DFT results

We ran HSE06 on the (010) surface of calciborite (calcium metaborate) in Pccn (top layer O, then Ca, from the bulk band edges) and found that its CBM depth below vacuum is -0.29 eV. We ran HSE06 on the (11-20) surface of Li2BeF4 in R-3 (ending in half a plane of F over 2 F and Li2Be, from the bulk band edges) and found that its CBM depth below vacuum is 0.90 eV. When the (001) IrNbS₄ surface in Pmn2₁ (top layer S, then S, S, S and Nb₂Ir₂, from the bulk band edges) is calculated with r²SCAN+rVV10, the CBM depth below vacuum is 5.72 eV. We ran r²SCAN+rVV10 on the (102̄) F₂NbS₂ surface in P1̄ (top layer a half layer of S, then a half layer of S and F, from the bulk band edges) and found that its CBM depth below vacuum is 3.97 eV. We ran HSE06 on the (100) elpasolite F₆FeKRb₂ surface (top layer a half layer of Rb, then F, from the bulk band edges) and found that its CBM depth below vacuum is 1.39 eV. When the (011) CsH₄NO surface in P2₁/c (top layer H, then 2 H (out of 3 H), H (out of 3 H) and NO, from the bulk band edges) is calculated with HSE06, the CBM depth below vacuum is -0.55 eV. We ran r²SCAN+rVV10 on the (011) C₁₄H₂₈Cu₂O₂₀ surface in P1̄ (top layer H (out of H₃O₂), then a half layer of O, 2 H (out of H₄O), H, H₂O (out of H₄O), a half layer of O, CuO, O, H, H₂O₂ (out of H₃O₂) and H, from the bulk band edges) and found that its CBM depth below vacuum is 4.39 eV. We ran r²SCAN+rVV10 on the (100) ordered Mg₀.₅Zn₀.₅Se surface in Pmc2₁ (top layer MgSe, then ZnSe, from the bulk band edges) and found that its CBM depth below vacuum is 3.48 eV. When the (100) Aurivillius-phase Bi₂O₉W₂ surface in Pbcn (top layer a half layer of O, then O and W, from the bulk band edges) is calculated with HSE06, the CBM depth below vacuum is 5.22 eV. We ran r²SCAN+rVV10 on the (10-14) surface of Zn2P2Se6 in R-3 (ending in Se (out of ZnSe2) over ZnSe (out of ZnSe2) and P, from the bulk band edges) and found that its CBM depth below vacuum is 4.17 eV. We ran HSE06 on the (10-1) surface of NdSBr in P21/c (ending in Br over Nd, from the bulk band edges) (remark: 4f levels left out) and found that its CBM depth below vacuum is 2.99 eV. We ran HSE06 on the (11-1) surface of SrV(PO4)2 in C2/m (ending in O over half a plane of Sr and PO, from the bulk band edges) and found that its CBM depth below vacuum is 4.96 eV. We ran r²SCAN+U on the (10-14) surface of MoF3 in R-3c (ending in F over MoF, from the bulk band edges) and found that its CBM depth below vacuum is 3.15 eV. We ran r2SCAN on the (110) Ga₂OTi₆ surface in Fm3̄m (top layer 2 Ti, then Ti₂Ga₂O, from the bulk band edges) and found that its CBM depth below vacuum is 3.57 eV. When the (001) Au₂BaP₄ surface in Fddd (top layer a half layer of Ba, then 2 P, from the bulk band edges) is calculated with r2SCAN, the CBM depth below vacuum is 1.91 eV. We ran r²SCAN+rVV10 on the (110) surface of ThTe2I2 in C2/m (ending in I over Te, from the bulk band edges) and found that its CBM depth below vacuum is 5.06 eV. We ran HSE06 on the (100) O₆Si₂W surface in C2/c (top layer O, then W, from the bulk band edges) and found that its CBM depth below vacuum is 3.69 eV. We ran r²SCAN+rVV10 on the (101) BiLiSr surface in Pnma (top layer Li, then Bi, from the bulk band edges) and found that its CBM depth below vacuum is 2.71 eV. When the (0001) strontium nitride bromide surface in R3̄m (top layer a half layer of Br, then Sr, from the bulk band edges) is calculated with r2SCAN, the CBM depth below vacuum is 2.99 eV. We ran HSE06 on the (100) surface of Mn2GeS4 in Pnma (ending in Mn over 2 S, from the bulk band edges) and found that its CBM depth below vacuum is 4.45 eV. When the (0001) CaF₆Mo surface in R3̄ (top layer Ca, then 3 F, from the bulk band edges) is calculated with r²SCAN+U, the CBM depth below vacuum is 5.68 eV. When the (010) Ge₂P₆Sr₅ surface in Pbam (top layer Sr, then P, from the bulk band edges) is calculated with r²SCAN+rVV10, the CBM depth below vacuum is 1.81 eV. When the (112̄3) Ba₂O₁₆Zr₇ surface in R3̄ (top layer 2 O, then 3 O, from the bulk band edges) is calculated with HSE06, the CBM depth below vacuum is 1.77 eV. When the (112̄0) ordered ZnTe₀.₂₅Se₀.₇₅ surface in R3m (top layer Zn₄TeSe₃, then Zn₄TeSe₃, from the bulk band edges) is calculated with HSE06, the CBM depth below vacuum is 3.94 eV. When the (001) La₁₀S₁₉ surface in P4₂/n (top layer 2 S, then S, from the bulk band edges) is calculated with r2SCAN, the CBM depth below vacuum is 4.61 eV. When the (001) Ba₂CuO₆W surface in I4/mmm (top layer a half layer of Ba, then O, from the bulk band edges) is calculated with r2SCAN, the CBM depth below vacuum is 1.85 eV. When the (100) keatite silica surface (top layer O, then Si and O, from the bulk band edges) is calculated with HSE06, the CBM depth below vacuum is 2.07 eV. Experimentally, SiO2 (phase not stated) has an electron affinity of 0.9 eV. When the (001) As₄Cd₂Sn surface in Pnma (top layer 2 As, then 2 Cd, from the bulk band edges) is calculated with HSE06, the CBM depth below vacuum is 4.14 eV. When the (100) surface of SrCuV2O7 in Pnma (ending in Sr over 2 O, from the bulk band edges) is calculated with r2SCAN, the CBM depth below vacuum is 3.46 eV. We ran HSE06 on the (10-1) surface of Nb15MoO40F in C2 (ending in O over Nb (out of NbO), O, O (out of NbO), Nb (out of NbO), O, O (out of NbO), O, Nb (out of NbO), O, O (out of NbO), O and Nb, from the bulk band edges) and found that its CBM depth below vacuum is 4.00 eV. We ran r²SCAN+U on the (001) perovskite CrMn₂O₆Sb surface (top layer 2 O, then CrSb, from the bulk band edges) and found that its CBM depth below vacuum is 3.33 eV. When the (100) surface of orthorhombic GeS2 in Fdd2 (ending in half a plane of Ge over S, from the bulk band edges) is calculated with HSE06, the CBM depth below vacuum is 3.74 eV.